Computed values

Task: estimate the r²SCAN result for Y5Sn3Ge [P63/mcm, hexagonal].
Answer: mean atoms-in-molecules (AIM) charge on Y 1.53 e, mean atoms-in-molecules (AIM) charge on Sn -1.99 e and mean atoms-in-molecules (AIM) charge on Ge -1.65 e

Task: estimate the r²SCAN result for Co5Ni2Rh [Pmmn, orthorhombic].
Answer: mean atoms-in-molecules (AIM) charge on Co 0.13 e, mean atoms-in-molecules (AIM) charge on Ni -0.11 e and mean atoms-in-molecules (AIM) charge on Rh -0.44 e

Task: estimate the r²SCAN result for Mg2SnS4 [P4122, tetragonal].
Answer: mean atoms-in-molecules (AIM) charge on Mg 1.69 e, mean atoms-in-molecules (AIM) charge on Sn 1.75 e and mean atoms-in-molecules (AIM) charge on S -1.28 e

Task: estimate the r²SCAN result for Sc2Zr3 [R-3m].
Answer: mean atoms-in-molecules (AIM) charge on Sc 0.89 e and mean atoms-in-molecules (AIM) charge on Zr -0.60 e

Q: What does r²SCAN give for TlAgCeF6 [P-31c, trigonal]?
A: The mean atoms-in-molecules (AIM) charge on Tl is 0.93 e, the mean atoms-in-molecules (AIM) charge on Ag is 0.81 e, the mean atoms-in-molecules (AIM) charge on Ce is 2.61 e and the mean atoms-in-molecules (AIM) charge on F is -0.73 e.

Q: What does r²SCAN give for LaMgZn2Al [I-4m2, tetragonal]?
A: The mean atoms-in-molecules (AIM) charge on La is 1.43 e, the mean atoms-in-molecules (AIM) charge on Mg is 1.42 e, the mean atoms-in-molecules (AIM) charge on Zn is -1.43 e and the mean atoms-in-molecules (AIM) charge on Al is 0.00 e.

Q: What does r²SCAN give for Sr3Pd7In2 [R-3m, rhombohedral]?
A: The mean atoms-in-molecules (AIM) charge on Sr is 1.35 e, the mean atoms-in-molecules (AIM) charge on Pd is -0.68 e and the mean atoms-in-molecules (AIM) charge on In is 0.37 e.

Q: What does r²SCAN give for Sr2Ta2O7 [Fd-3m]?
A: The mean atoms-in-molecules (AIM) charge on Sr is 1.60 e, the mean atoms-in-molecules (AIM) charge on Ta is 3.06 e and the mean atoms-in-molecules (AIM) charge on O is -1.33 e.